{"formula": "GaAl2N3", "sg": "I4/mmm", "case": "+3% axial strain in the [100] direction", "xc": "PBEsol", "CBM effective mass [m_0]": 0.35}
{"formula": "cubic BAs", "sg": "F-43m", "case": "+3% biaxial strain in the (001) plane, other dimensions held", "xc": "r²SCAN", "CBM effective mass [m_0]": 0.30}
{"formula": "matlockite-type BaFCl", "sg": "P4/nmm", "xc": "AM05", "CBM effective mass [m_0]": 0.56}
{"formula": "β-cristobalite SiO2", "sg": "I-42d", "experiment": "SiO2 (amorphous): electron mass = 0.5 m_e (film, tunnelling effective mass, thermally grown thin oxide, Fowler-Nordheim tunnelling)", "xc": "LDA", "CBM effective mass [m_0]": 1.41}
{"formula": "cristobalite-type BAsO4", "sg": "I-4", "case": "at 2.5 GPa", "xc": "vdW-DF-cx", "CBM effective mass [m_0]": 0.81}
{"formula": "MgZn2O3", "sg": "I-4m2", "case": "+3% uniaxial strain along [001]", "xc": "PBEsol", "CBM effective mass [m_0]": 0.22}
{"formula": "vacancy-ordered double perovskite rubidium hexachlorozirconate", "sg": "Fm-3m", "xc": "PBEsol", "remark": "doubtful", "CBM effective mass [m_0]": 1.72}
{"formula": "zinc telluride (ZnTe)", "experiment": "electron mass = 0.12 m_e (weighted average over directions)", "xc": "PBEsol", "CBM effective mass [m_0]": 0.09}